DFT results

| Formula | Space group | Method | Smallest first-neighbour distance of carbon [Å] | Distance from carbon to the furthest atom in its first coordination sphere [Å] |
|---|---|---|---|---|
| C2MgN2Se2 | P21/c | HSE06+D3 | 1.164 | 1.164 |
| C2H6Se6 | P2_1/c | HSE06+D3 | 1.461 | 1.461 |
| alpha-CF4 | C2/c | HSE06+D3 | 1.325 | 1.326 |
| Si4CSn3 | Cm | r2SCAN | 1.905 | 2.214 |
| Ge5C7 | Cm | r2SCAN | 1.584 | 1.999 |
| C38H22 | P2_1/c | r²SCAN+D3(BJ) | 1.081 | 1.431 |
| Hf2CN | C2/m | r2SCAN | 2.264 | 2.297 |
| C4H4Cl2HgN2O | P2_1/c | HSE06+D3 | 1.078 | 1.371 |